{"formula": "ZrMn₃Rh₄", "sg": "#229", "xc": "r2SCAN", "nearest neighbours (Mn–Rh) [Å]": 2.69, "nearest neighbours (Zr–Rh) [Å]": 2.69}
{"formula": "Zr₅Mn₄Fe", "sg": "#123", "xc": "r2SCAN", "nearest neighbours (Zr–Fe) [Å]": 2.77, "nearest neighbours (Zr–Mn) [Å]": 2.92}
{"formula": "CeHPo", "sg": "#187", "xc": "r2SCAN", "nearest neighbours (Ce–H) [Å]": 2.45, "nearest neighbours (Ce–Po) [Å]": 3.33}
{"formula": "HfZrTiPd₄As₄", "sg": "#6", "xc": "r2SCAN", "nearest neighbours (Pd–As) [Å]": 2.47, "nearest neighbours (Hf–As) [Å]": 2.63, "nearest neighbours (Ti–As) [Å]": 2.70, "nearest neighbours (Zr–As) [Å]": 2.72}
{"formula": "K5AsS4Br2", "sg": "Amm2", "xc": "r2SCAN+rVV10", "nearest neighbours (As–S) [Å]": 2.17, "nearest neighbours (K–S) [Å]": 3.07, "nearest neighbours (K–Br) [Å]": 3.20}
{"formula": "La₄Rh₄O₁₁", "sg": "#6", "xc": "r2SCAN", "nearest neighbours (Rh–O) [Å]": 2.01, "nearest neighbours (La–O) [Å]": 2.36}
{"formula": "YNi₂Al", "sg": "#194", "xc": "r2SCAN", "nearest neighbours (Ni–Al) [Å]": 2.43, "nearest neighbours (Y–Ni) [Å]": 2.77}
{"formula": "RbSnBr2F", "sg": "P21/m", "xc": "r2SCAN+rVV10", "nearest neighbours (Sn–F) [Å]": 2.05, "nearest neighbours (Rb–F) [Å]": 2.86, "nearest neighbours (Sn–Br) [Å]": 2.97}
{"formula": "Y₂Co₂In₂C", "sg": "#12", "xc": "r2SCAN", "nearest neighbours (Co–C) [Å]": 1.76, "nearest neighbours (Co–In) [Å]": 2.54, "nearest neighbours (Y–C) [Å]": 2.60}
{"formula": "RbTlCuCl₄", "sg": "#11", "xc": "r2SCAN+U+rVV10", "nearest neighbours (Cu–Cl) [Å]": 2.20, "nearest neighbours (Tl–Cl) [Å]": 3.15, "nearest neighbours (Rb–Cl) [Å]": 3.25}
{"formula": "TiPtSi", "sg": "#189", "xc": "r2SCAN", "nearest neighbours (Pt–Si) [Å]": 2.39, "nearest neighbours (Ti–Si) [Å]": 2.65}
{"formula": "Mg₃Ru₂PdSn₃", "sg": "#189", "xc": "r2SCAN", "nearest neighbours (Mg–Pd) [Å]": 2.63, "nearest neighbours (Mg–Ru) [Å]": 2.74, "nearest neighbours (Ru–Sn) [Å]": 2.85}
{"formula": "Ti₂CrIr", "sg": "#123", "xc": "r2SCAN", "nearest neighbours (Ti–Cr) [Å]": 2.63, "nearest neighbours (Ti–Ir) [Å]": 2.68}
{"formula": "Zn4MnTe5", "sg": "P3m1", "xc": "r2SCAN+rVV10", "nearest neighbours (Zn–Te) [Å]": 2.64, "nearest neighbours (Mn–Te) [Å]": 2.69}
{"formula": "C₂₄H₂₂N₂O₂₂V₂", "sg": "#2", "xc": "r2SCAN+rVV10", "nearest neighbours (H–O) [Å]": 0.97, "nearest neighbours (H–C) [Å]": 1.08, "nearest neighbours (C–O) [Å]": 1.23, "nearest neighbours (N–C) [Å]": 1.33, "nearest neighbours (C–C) [Å]": 1.39, "nearest neighbours (V–O) [Å]": 2.02}
{"formula": "Ni2SbTe", "sg": "P-6m2", "xc": "r2SCAN", "nearest neighbours (Ni–Ni) [Å]": 2.56, "nearest neighbours (Ni–Sb) [Å]": 2.62, "nearest neighbours (Ni–Te) [Å]": 2.64}
{"formula": "C₁₀H₁₄AuF₃N₅O₂P", "sg": "#2", "xc": "r2SCAN+rVV10", "nearest neighbours (N–H) [Å]": 1.01, "nearest neighbours (C–H) [Å]": 1.09, "nearest neighbours (C–O) [Å]": 1.24, "nearest neighbours (C–N) [Å]": 1.33, "nearest neighbours (C–F) [Å]": 1.34, "nearest neighbours (C–P) [Å]": 1.81}
{"formula": "Te2I2Br2", "sg": "P1", "xc": "r2SCAN+rVV10", "nearest neighbours (Te–Br) [Å]": 2.60, "nearest neighbours (Te–I) [Å]": 2.76}
{"formula": "C₃H₆K₂N₁₀O₄", "sg": "#2", "xc": "r2SCAN+rVV10", "nearest neighbours (O–H) [Å]": 0.97, "nearest neighbours (N–N) [Å]": 1.13, "nearest neighbours (O–N) [Å]": 1.31, "nearest neighbours (C–N) [Å]": 1.33, "nearest neighbours (K–O) [Å]": 2.69}
{"formula": "BaMgCu₂", "sg": "#194", "xc": "r2SCAN", "nearest neighbours (Mg–Cu) [Å]": 2.64, "nearest neighbours (Ba–Cu) [Å]": 3.12}
{"formula": "La₁₂MgSi₅", "sg": "#71", "xc": "r2SCAN", "nearest neighbours (Si–Si) [Å]": 2.39, "nearest neighbours (La–Si) [Å]": 3.05, "nearest neighbours (La–Mg) [Å]": 3.56}
{"formula": "CsW(PO₄)₂", "sg": "#12", "xc": "r2SCAN+U", "nearest neighbours (P–O) [Å]": 1.48, "nearest neighbours (W–O) [Å]": 1.95, "nearest neighbours (Cs–O) [Å]": 3.13}
{"formula": "Cu12VAs3S16", "sg": "R3c", "xc": "r2SCAN", "nearest neighbours (As–S) [Å]": 2.19, "nearest neighbours (V–S) [Å]": 2.19, "nearest neighbours (Cu–S) [Å]": 2.26}
{"formula": "KAcCuO₃", "sg": "#12", "xc": "r2SCAN", "nearest neighbours (Cu–O) [Å]": 1.92, "nearest neighbours (Ac–O) [Å]": 2.52, "nearest neighbours (K–O) [Å]": 2.76}